Relaxed structures from a DFT study of interstitial H in amorphous Sn-Zn oxide (Sn:Zn = 1:1)

They can include metastable forms and reference structures, such as a clean host or a free molecule. Learned potentials proposed many of the starting structures, and made any amorphous part.

A periodic cell (HO93Sn31Zn31, charge -1), relaxed in r2SCAN:
156
Lattice="12.5243 0 0 0 12.5243 0 0 0 12.5243" pbc="T T T"
Zn 4.862 5.605 0.028
O 0.979 7.051 0.099
O 8.788 8.063 0.111
Zn 1.191 10.295 0.139
O 0.982 12.205 0.128
Sn 5.914 1.97 0.164
O 7.791 3.094 0.175
Sn 4.323 8.775 0.207
O 3.903 1.416 0.368
O 6.298 8.823 0.41
Zn 8.413 11.434 0.463
O 9.834 0.339 0.627
O 1.437 2.249 0.973
Sn 3.169 3.233 1.103
Zn 2.447 0.391 1.151
O 5.192 3.745 1.202
O 4.002 7.008 1.162
O 10.983 7.337 1.252
O 12.379 4.879 1.51
Zn 1.986 6.305 1.508
Sn 12.278 2.973 1.807
Zn 11.748 8.989 1.814
Zn 8.457 3.864 1.916
O 10.173 2.735 2.026
O 0.791 10.006 2.028
O 6.343 1.535 2.071
Sn 9.143 7.415 2.162
O 4.346 9.572 2.171
Zn 6.454 9.577 2.244
O 7.858 10.942 2.194
O 2.554 4.663 2.347
O 9.19 5.504 2.516
Sn 10.146 0.8 2.571
O 12.161 1.06 2.691
O 7.259 7.858 2.842
O 10.86 11.444 2.819
O 10.041 9.05 2.857
O 2.39 12.024 2.889
O 3.577 2.341 3.084
O 2.084 7.415 3.103
Zn 4.031 7.557 3.064
Sn 0.375 11.586 3.19
Zn 6.744 0.161 3.338
Sn 5.636 3.133 3.26
O 7.467 3.813 3.589
O 8.659 0.35 3.813
O 0.405 3.355 3.772
Sn 9.208 10.617 3.767
Sn 3.757 10.784 3.757
O 5.71 11.142 3.903
Sn 2.528 3.858 4.197
O 4.523 4.396 4.396
Zn 8.646 5.174 4.462
O 0.166 9.926 4.54
O 5.096 7.321 4.603
O 5.761 1.68 4.699
Zn 12.373 5.079 4.686
O 12.069 7.079 4.688
O 9.079 7.161 4.702
Sn 1.237 8.188 4.662
Zn 3.854 1.232 4.804
O 3.02 9.305 4.824
Sn 7.072 7.817 4.888
O 7.841 9.7 4.89
Zn 12.256 1.885 5.063
O 0.272 12.454 5.096
O 1.734 5.321 5.243
O 3.581 11.992 5.404
O 10.017 11.458 5.455
O 2.61 2.436 5.707
O 10.622 5.051 5.689
O 10.403 2.031 5.774
O 7.067 5.978 5.827
Zn 6.529 10.847 5.777
Zn 5.105 5.45 5.864
Zn 9.119 0.603 6.02
Sn 10.583 7.155 6.081
Sn 11.768 10.814 6.129
Zn 3.973 8.156 6.181
Zn 1.945 12.099 6.264
Zn 6.388 1.945 6.433
O 5.807 9.035 6.442
O 7.164 0.008 6.483
O 0.158 3.174 6.548
O 10.677 9.132 6.501
O 1.804 7.781 6.56
Sn 10.753 3.553 7.13
Zn 2.034 5.847 7.072
O 5.883 4.123 7.248
O 3.965 6.383 7.214
O 1.035 10.546 7.154
O 8.707 3.786 7.34
Sn 1.816 2.545 7.602
O 9.091 6.778 7.583
O 1.217 0.627 7.763
Sn 7.503 5.43 7.769
O 11.831 7.142 7.824
O 7.807 10.288 7.835
Zn 0.722 8.521 7.964
Zn 9.665 9.917 7.998
O 11.275 11.348 8.074
O 9.094 0.756 8.165
O 6.567 1.77 8.333
O 3.698 2.133 8.397
O 1.762 4.392 8.361
Sn 6.236 9.105 8.419
O 6.3 6.977 8.583
Sn 7.326 12.246 8.572
O 11.424 2.413 8.816
Zn 8.379 2.525 8.796
O 4.118 8.673 8.838
Zn 10.811 0.577 8.93
O 10.694 4.852 8.94
Sn 5.321 3.232 9.009
O 5.276 10.91 8.985
Sn 0.716 11.519 8.994
Sn 4.301 6.682 9.232
Sn 10.349 6.826 9.214
O 9.99 8.817 9.516
O 7.106 4.285 9.571
O 1.27 9.553 9.563
O 4.234 4.733 9.766
O 2.335 6.565 9.866
O 2.552 11.975 9.895
Sn 3.502 10.228 10.009
Zn 3.414 1.271 10.217
O 8.559 6.449 10.331
O 7.06 9.158 10.272
O 1.848 2.457 10.442
Sn 2.162 4.527 10.37
O 12.069 12.494 10.356
O 9.233 2.854 10.529
Sn 11.226 3.589 10.454
O 5.244 2.162 10.777
Zn 6.378 10.946 10.839
O 11.387 7.289 10.947
Zn 1.339 7.854 10.929
O 0.239 4.778 11.01
O 4.979 7.278 11.146
H 7.388 0.442 11.237
Sn 8.23 4.624 11.258
Sn 7.105 7.593 11.513
Sn 10.205 8.97 11.493
O 9.384 10.809 11.495
Zn 0.696 1.324 11.581
O 4.668 10.544 11.636
O 2.568 9.223 11.765
O 10.191 4.8 11.921
Zn 11.182 11.768 12.001
O 6.957 0.171 12.071
O 11.586 2.371 12.1
O 3.11 4.619 12.166
O 6.878 5.729 12.308
O 11.763 9.879 12.341
Zn 9.586 2.095 12.379
Sn 11.802 5.999 12.519

A periodic cell (HO93Sn31Zn31, charge -1), relaxed in HSE06:
156
Lattice="12.5243 0 0 0 12.5243 0 0 0 12.5243" pbc="T T T"
Zn 4.857 5.617 0.036
Sn 11.793 5.985 0.003
O 0.964 7.022 0.121
O 8.765 8.059 0.102
Zn 1.177 10.309 0.134
O 1.068 12.212 0.086
Sn 5.91 2 0.174
O 7.785 3.112 0.175
Sn 4.324 8.78 0.199
O 3.918 1.447 0.396
O 6.286 8.799 0.402
Zn 8.376 11.467 0.438
O 9.83 0.337 0.598
O 1.433 2.265 0.986
Sn 3.165 3.241 1.104
Zn 2.468 0.4 1.166
O 5.182 3.758 1.219
O 3.99 7.031 1.16
O 10.961 7.347 1.224
O 12.319 4.861 1.523
Zn 1.992 6.32 1.536
Sn 12.289 2.966 1.836
Zn 11.716 9.009 1.805
Zn 8.474 3.862 1.927
O 10.187 2.709 2.02
O 0.761 10.023 2.023
O 6.333 1.558 2.074
Sn 9.126 7.428 2.123
O 4.357 9.593 2.163
Zn 6.461 9.569 2.226
O 7.855 10.943 2.181
O 2.524 4.648 2.348
Sn 10.162 0.772 2.529
O 9.154 5.535 2.517
O 12.162 1.036 2.666
O 10.864 11.427 2.812
O 7.275 7.867 2.857
O 10.013 9.043 2.853
O 2.383 11.999 2.892
O 3.574 2.351 3.089
O 2.084 7.416 3.135
Zn 4.03 7.596 3.067
Sn 0.373 11.58 3.199
Zn 6.759 0.169 3.318
Sn 5.623 3.136 3.26
O 7.442 3.827 3.574
Sn 9.201 10.622 3.749
O 8.687 0.34 3.774
O 0.404 3.337 3.786
Sn 3.762 10.792 3.759
O 5.698 11.177 3.914
Sn 2.531 3.849 4.194
O 4.515 4.397 4.39
Zn 8.56 5.225 4.438
O 0.178 9.93 4.549
O 5.119 7.335 4.594
O 5.764 1.706 4.709
Zn 12.385 5.086 4.709
O 12.08 7.097 4.723
Sn 1.239 8.2 4.677
Zn 3.87 1.239 4.816
O 9.072 7.166 4.754
O 3.033 9.306 4.807
Sn 7.078 7.837 4.899
O 7.834 9.716 4.867
Zn 12.248 1.886 5.098
O 0.253 12.447 5.091
O 1.74 5.292 5.25
O 10.022 11.448 5.432
O 3.562 11.998 5.39
O 2.615 2.44 5.706
O 10.682 5.068 5.749
O 10.403 2.041 5.818
O 7.063 5.994 5.839
Zn 6.534 10.857 5.781
Zn 5.116 5.44 5.864
Zn 9.142 0.589 6.04
Sn 10.589 7.152 6.104
Sn 11.758 10.803 6.127
Zn 3.989 8.146 6.171
Zn 1.927 12.098 6.252
Zn 6.393 1.956 6.449
O 5.83 9.021 6.44
O 7.175 0.017 6.498
O 10.673 9.132 6.505
O 0.165 3.15 6.585
O 1.819 7.781 6.554
Zn 2.056 5.836 7.069
O 1.022 10.549 7.145
Sn 10.767 3.567 7.154
O 3.976 6.373 7.216
O 5.903 4.12 7.26
O 8.728 3.807 7.367
Sn 1.843 2.546 7.593
O 9.097 6.763 7.605
O 1.235 0.638 7.766
Sn 7.508 5.43 7.775
O 11.821 7.171 7.845
O 7.795 10.282 7.845
Zn 0.74 8.525 7.964
Zn 9.656 9.894 8.008
O 11.292 11.351 8.059
O 9.092 0.736 8.191
O 6.581 1.777 8.35
O 3.719 2.149 8.387
O 1.78 4.375 8.366
Sn 6.221 9.096 8.414
O 6.3 6.97 8.577
Sn 7.335 12.246 8.576
O 11.39 2.428 8.831
Zn 8.395 2.523 8.799
O 4.114 8.636 8.844
Zn 10.837 0.58 8.904
O 5.227 10.865 8.942
Sn 5.341 3.235 9.021
O 10.725 4.865 8.954
Sn 0.739 11.524 8.978
Sn 4.313 6.661 9.231
Sn 10.349 6.823 9.226
O 9.992 8.805 9.533
O 1.326 9.578 9.544
O 7.105 4.304 9.575
O 4.236 4.723 9.756
O 2.35 6.536 9.866
O 2.576 11.962 9.854
Sn 3.484 10.201 9.982
Zn 3.42 1.263 10.182
O 8.561 6.45 10.343
O 7.037 9.137 10.258
O 12.084 12.467 10.337
O 1.867 2.453 10.447
Sn 2.167 4.507 10.371
O 9.225 2.884 10.533
Sn 11.222 3.6 10.463
O 5.251 2.176 10.788
Zn 6.347 10.947 10.767
O 0.246 4.766 11.019
O 11.362 7.269 10.964
Zn 1.404 7.802 10.971
O 4.977 7.264 11.142
H 7.298 0.448 11.223
Sn 8.228 4.63 11.256
Sn 7.09 7.586 11.498
Sn 10.198 8.942 11.503
O 9.365 10.768 11.506
Zn 0.698 1.323 11.584
O 4.66 10.511 11.595
O 2.568 9.211 11.776
O 10.186 4.8 11.923
Zn 11.129 11.741 11.93
O 6.936 0.212 12.094
O 11.583 2.366 12.069
O 3.115 4.606 12.16
O 6.878 5.734 12.293
O 11.748 9.877 12.321
Zn 9.591 2.114 12.377

A periodic cell (HO93Sn31Zn31, charge -1), relaxed in r2SCAN:
156
Lattice="12.5243 0 0 0 12.5243 0 0 0 12.5243" pbc="T T T"
Zn 4.878 5.578 0.042
Sn 11.838 5.952 0.009
Sn 5.954 1.83 0.125
O 8.706 8.02 0.105
O 0.937 12.193 0.121
O 7.814 3.092 0.155
O 0.997 7.002 0.152
Sn 4.287 8.767 0.207
Zn 1.181 10.254 0.156
O 3.904 1.382 0.382
O 6.25 8.79 0.42
Zn 8.237 11.569 0.413
O 9.861 0.257 0.522
O 1.429 2.255 0.931
O 10.933 7.494 1.013
Zn 2.432 0.381 1.137
Sn 3.197 3.206 1.081
O 5.199 3.743 1.18
O 4.013 6.992 1.175
Zn 2.058 6.311 1.532
O 12.242 4.881 1.602
Sn 12.27 2.953 1.805
Zn 8.498 3.859 1.896
Zn 11.739 9.002 1.924
O 10.159 2.674 1.992
O 0.802 9.982 2.039
O 6.387 1.584 2.084
Sn 9.091 7.422 2.098
O 7.957 10.817 2.141
O 4.339 9.567 2.184
Zn 6.458 9.586 2.216
O 2.495 4.616 2.313
Sn 10.141 0.732 2.49
O 9.269 5.523 2.453
O 12.152 1.014 2.627
O 10.873 11.38 2.763
O 7.247 7.848 2.855
O 10.071 8.947 2.937
O 2.381 12.014 2.866
O 3.597 2.347 3.082
O 2.121 7.415 3.129
Zn 4.068 7.585 3.07
Sn 5.656 3.19 3.213
Sn 0.38 11.577 3.198
Zn 6.72 0.264 3.432
O 7.487 3.892 3.561
O 8.665 0.318 3.748
Sn 9.211 10.581 3.743
Sn 3.775 10.806 3.748
O 0.4 3.316 3.766
O 5.732 11.182 3.873
Sn 2.536 3.854 4.178
O 4.525 4.445 4.352
Zn 8.704 5.187 4.429
O 0.147 9.92 4.539
O 5.101 7.373 4.628
O 5.803 1.761 4.699
Zn 12.378 5.077 4.659
O 9.066 7.132 4.729
O 12.083 7.092 4.681
Sn 1.257 8.202 4.67
Zn 3.907 1.273 4.823
O 3.01 9.356 4.841
Sn 7.08 7.827 4.905
O 7.846 9.7 4.902
Zn 12.247 1.882 5.07
O 0.27 12.459 5.085
O 1.731 5.315 5.224
O 10.034 11.475 5.4
O 3.594 12.029 5.381
O 2.632 2.458 5.701
O 10.639 5.058 5.672
O 10.397 2.043 5.773
Zn 6.536 10.869 5.767
Zn 5.102 5.461 5.855
O 7.034 6.021 5.876
Zn 9.121 0.608 5.986
Sn 10.592 7.168 6.075
Sn 11.75 10.814 6.132
Zn 3.983 8.2 6.201
Zn 1.953 12.098 6.241
O 7.186 0.047 6.434
Zn 6.431 2.105 6.43
O 0.162 3.175 6.54
O 5.786 9.108 6.481
O 10.645 9.145 6.514
O 1.825 7.786 6.562
Sn 10.761 3.565 7.125
Zn 2.051 5.846 7.051
O 1.024 10.558 7.139
O 5.893 4.112 7.231
O 3.979 6.394 7.209
O 8.714 3.826 7.341
Sn 1.826 2.556 7.59
O 9.113 6.8 7.592
O 1.226 0.636 7.736
Sn 7.505 5.472 7.791
O 11.845 7.182 7.815
O 7.833 10.292 7.864
Zn 0.75 8.542 7.962
Zn 9.682 9.876 8.07
O 11.265 11.35 8.081
O 9.104 0.783 8.156
O 6.589 1.8 8.324
O 1.764 4.403 8.347
O 3.711 2.142 8.364
Sn 6.207 9.188 8.463
Sn 7.334 12.293 8.525
O 6.311 7.03 8.636
O 11.432 2.422 8.806
Zn 8.389 2.551 8.789
O 4.096 8.69 8.826
Zn 10.804 0.591 8.936
O 10.75 4.872 8.925
Sn 5.324 3.237 9.015
O 5.192 10.964 9.037
Sn 0.708 11.553 8.978
Sn 4.298 6.703 9.223
Sn 10.376 6.838 9.212
O 7.098 4.314 9.568
O 10.005 8.809 9.636
O 1.284 9.594 9.553
O 4.237 4.751 9.742
O 2.325 6.563 9.852
O 2.518 11.997 9.915
Sn 3.417 10.211 10.015
Zn 3.429 1.253 10.168
O 12.07 0.002 10.345
O 8.587 6.46 10.326
O 7.013 9.283 10.323
O 1.867 2.458 10.391
Sn 11.232 3.595 10.445
Sn 2.186 4.523 10.354
O 9.244 2.892 10.502
O 5.192 2.168 10.77
H 8.489 10.268 10.834
O 11.537 7.253 10.902
Zn 1.295 7.779 10.942
Zn 6.165 11.265 10.856
O 0.272 4.726 11.053
O 4.942 7.301 11.136
Sn 8.229 4.64 11.26
Sn 7.05 7.628 11.466
O 9.148 10.569 11.495
Zn 0.732 1.385 11.556
Sn 10.305 8.798 11.646
O 4.549 10.537 11.658
O 2.5 9.156 11.778
O 10.211 4.83 11.893
O 6.834 0.09 12.108
O 11.567 2.351 12.085
Zn 11.437 11.909 12.139
O 3.123 4.605 12.152
Zn 9.541 2.039 12.307
O 6.861 5.753 12.268
O 11.702 9.986 12.358

A periodic cell (HO93Sn31Zn31, charge -1), relaxed in HSE06:
156
Lattice="12.5243 0 0 0 12.5243 0 0 0 12.5243" pbc="T T T"
Zn 4.875 5.585 0.046
Sn 11.821 5.942 0.013
Sn 5.938 1.839 0.122
O 7.804 3.092 0.148
O 8.702 8.022 0.103
O 0.941 12.197 0.106
O 0.973 6.981 0.176
Sn 4.294 8.764 0.196
Zn 1.172 10.255 0.16
O 3.895 1.403 0.388
O 6.245 8.762 0.419
Zn 8.228 11.582 0.397
O 9.864 0.255 0.507
O 1.418 2.268 0.942
O 10.917 7.478 1.023
Zn 2.417 0.397 1.145
Sn 3.186 3.215 1.071
O 5.182 3.741 1.185
O 4.001 7.009 1.172
O 12.204 4.86 1.594
Zn 2.057 6.322 1.557
Sn 12.278 2.95 1.838
Zn 8.503 3.85 1.896
Zn 11.709 9.013 1.909
O 10.173 2.655 1.982
O 0.771 9.994 2.038
O 6.356 1.586 2.073
Sn 9.081 7.434 2.079
O 7.941 10.841 2.142
O 4.345 9.584 2.171
Zn 6.465 9.578 2.201
O 2.477 4.605 2.312
Sn 10.155 0.717 2.461
O 9.204 5.548 2.461
O 12.152 1.002 2.619
O 10.875 11.377 2.764
O 7.265 7.863 2.873
O 10.038 8.959 2.921
O 2.372 11.989 2.859
O 3.583 2.353 3.073
Zn 4.063 7.619 3.074
Sn 5.632 3.175 3.203
O 2.119 7.415 3.158
Sn 0.374 11.572 3.207
Zn 6.735 0.252 3.392
O 7.45 3.88 3.535
O 8.687 0.317 3.716
Sn 9.203 10.595 3.73
Sn 3.776 10.807 3.743
O 0.403 3.311 3.777
O 5.717 11.197 3.888
Sn 2.54 3.851 4.171
O 4.522 4.433 4.345
Zn 8.559 5.25 4.398
O 0.164 9.928 4.549
O 5.123 7.385 4.62
O 5.791 1.756 4.689
Zn 12.396 5.09 4.692
O 12.094 7.116 4.71
Sn 1.259 8.214 4.683
Zn 3.898 1.269 4.806
O 9.067 7.143 4.77
O 3.025 9.35 4.821
Sn 7.086 7.854 4.919
O 7.845 9.718 4.887
Zn 12.242 1.886 5.097
O 0.253 12.453 5.08
O 1.747 5.292 5.231
O 10.041 11.468 5.382
O 3.57 12.029 5.358
O 2.637 2.463 5.69
O 10.4 2.065 5.803
O 10.72 5.086 5.752
Zn 6.542 10.872 5.781
Zn 5.113 5.451 5.852
O 7.045 6.03 5.862
Zn 9.156 0.6 6.016
Sn 10.6 7.162 6.097
Sn 11.744 10.805 6.13
Zn 4 8.193 6.195
Zn 1.936 12.097 6.228
Zn 6.417 2.017 6.43
O 7.202 0.044 6.459
O 5.811 9.091 6.489
O 10.647 9.145 6.511
O 0.175 3.15 6.572
O 1.832 7.791 6.558
Zn 2.073 5.844 7.05
Sn 10.779 3.583 7.147
O 1.015 10.563 7.129
O 3.988 6.393 7.21
O 5.907 4.148 7.253
O 8.742 3.857 7.364
Sn 1.856 2.56 7.573
O 9.113 6.793 7.612
O 1.257 0.647 7.74
Sn 7.507 5.472 7.787
O 11.83 7.213 7.84
O 7.823 10.281 7.868
Zn 0.76 8.547 7.965
Zn 9.673 9.854 8.066
O 11.286 11.358 8.063
O 9.114 0.78 8.163
O 6.598 1.818 8.322
O 1.784 4.389 8.348
O 3.732 2.165 8.35
Sn 6.202 9.185 8.472
O 6.315 7.026 8.624
Sn 7.365 12.291 8.555
O 11.407 2.444 8.817
Zn 8.399 2.558 8.778
O 4.102 8.66 8.842
Zn 10.833 0.598 8.914
O 10.774 4.888 8.942
Sn 5.345 3.249 9.014
O 5.154 10.925 9.017
Sn 0.736 11.56 8.96
Sn 4.316 6.686 9.22
Sn 10.37 6.836 9.224
O 1.33 9.623 9.534
O 7.101 4.332 9.571
O 10.009 8.803 9.642
O 4.241 4.743 9.737
O 2.343 6.54 9.853
O 2.541 11.989 9.894
Sn 3.418 10.197 9.995
Zn 3.439 1.257 10.134
O 8.59 6.462 10.346
O 7.012 9.254 10.319
O 12.095 12.509 10.32
O 1.888 2.461 10.4
Sn 2.188 4.51 10.35
O 9.237 2.916 10.5
Sn 11.225 3.609 10.45
O 5.202 2.178 10.768
Zn 6.146 11.294 10.826
O 11.5 7.24 10.925
H 8.453 10.233 10.851
Zn 1.36 7.727 10.989
O 0.274 4.725 11.053
O 4.95 7.285 11.134
Sn 8.226 4.639 11.255
Zn 0.729 1.394 11.547
Sn 7.049 7.615 11.463
O 9.119 10.544 11.496
Sn 10.29 8.79 11.639
O 4.55 10.504 11.629
O 2.501 9.15 11.792
O 10.202 4.824 11.9
O 11.562 2.346 12.047
O 6.796 0.095 12.13
O 3.121 4.599 12.144
Zn 11.45 11.901 12.115
Zn 9.551 2.056 12.303
O 6.866 5.75 12.259
O 11.679 9.973 12.351
